Computed values

LiGaAlSnSb [R3m] / r2SCAN+rVV10 / calculated band gap 0.20 eV
Mn3Co3Sb4Te2 [P-3m1], double counting: fixed, bands: r2scan, kelvin: 600, wavelength: 5000 / r2SCAN+DMFT at 600 K with no U on the anions and a fixed double counting / paramagnet's gap in DMFT's optics 0.0 eV / reflectance at 5000 nm by DMFT 82 % / absorption coefficient at 5000 nm by DMFT 24.8 per μm / weight of the conductivity under 0.5 eV by DMFT, as a share of the bands' 69 % / solar absorptance of a flat surface by DMFT 46 % / daylight transmittance of a metal's 10 nm film by DMFT 26 %
SrPb4Se5 [I4/m], temperature: 300 / r2SCAN+rVV10 / lattice thermal conductivity along c at 300 K by the Boltzmann equation in r2SCAN 1.44 W/(m K)
Pt2HfO6 [P-31m], temperature: 300 / Boltzmann equation in PET-MAD, on a structure that the potential relaxed and DFT didn't / mean lattice thermal conductivity at 300 K by the Boltzmann equation in a learned potential 28.66 W/(m K) / lattice thermal conductivity in its best direction at 300 K by the Boltzmann equation in a learned potential 32.38 W/(m K) / lattice thermal conductivity in its worst direction at 300 K by the Boltzmann equation in a learned potential 21.22 W/(m K) / ratio of the best direction's lattice thermal conductivity to the worst's at 300 K by the Boltzmann equation in a learned potential 1.53 / mean lattice thermal conductivity with one isotope of each element at 300 K by the Boltzmann equation in a learned potential 28.90 W/(m K) / mean width of the phonons, as a share of their frequency, at 300 K by the Boltzmann equation in a learned potential 0.60 %
CeZr2GeO8 [I-42m] / DFT-r2SCAN / magnetic moment 0.00 μB/atom
TiNb2 [P21/m], (201) surface / r2SCAN+rVV10 / work function 4.63 eV
PdPtSe2 [Pmmm], temperature: 300, grain: 50 / Boltzmann equation in PET-MAD, on a structure that the potential relaxed and DFT didn't / share of the lattice thermal conductivity that is tunnelling between modes at 300 K by the Boltzmann equation in a learned potential 0.22 % / share of the heat-carrying phonons' scattering that is by four-phonon collisions at 300 K by the Boltzmann equation in a learned potential 8.7 % / free path beyond which half of the heat is carried at 300 K by the Boltzmann equation in a learned potential 78.8 nm / lattice thermal conductivity along a at 300 K by the Boltzmann equation in a learned potential 24.40 W/(m K) / lattice thermal conductivity along b at 300 K by the Boltzmann equation in a learned potential 21.51 W/(m K) / lattice thermal conductivity along c at 300 K by the Boltzmann equation in a learned potential 15.80 W/(m K)
CaGe5(P2Se6)3 [Pc], gap: HSE06, wavelength: 589, thickness: 500 / r2SCAN+rVV10 with independent particles and HSE06's gap, where absorption reaches 1 per μm (remark: by direct transitions alone, 0.14 eV above the indirect gap) / photon energy at which absorption reaches 1 per μm 2.45 eV